the reaction RuCl2(CO)3* + Zn(C2H5)* → Zn(C2H5)Cl* + RuCl(CO)3* on Ru(0001) was studied in harmonic transition-state theory on optB88-vdW//rev-vdW-DF2 (remark: the same calculation in rev-vdW-DF2 missed its lab check on barriers; only an estimate, as no saddle converged; a reactant or product has no intact minimum), where its log10 k_fwd (s⁻¹ per site, unit coverages) at 200 °C equals 1.8, its log10 k_fwd (s⁻¹ per site, unit coverages) at 300 °C equals 3.6 and its log10 k_fwd (s⁻¹ per site, unit coverages) at 400 °C equals 4.9.

the reaction Mo((CH3)3CN)* + O* → Mo(CH3C(CH2)(CH3)N)* + OH* on Mo(111) was studied in harmonic transition-state theory on r2SCAN+rVV10//rev-vdW-DF2 (remark: the same calculation in rev-vdW-DF2 missed its lab check on barriers), where its log10 k_fwd (s⁻¹ per site, unit coverages) at 200 °C equals 1.7, its log10 k_fwd (s⁻¹ per site, unit coverages) at 300 °C equals 3.6, its log10 k_fwd (s⁻¹ per site, unit coverages) at 400 °C equals 4.9 and its log10 of the reverse reaction rate per site in s⁻¹ at unit coverages and 300 °C equals 7.3.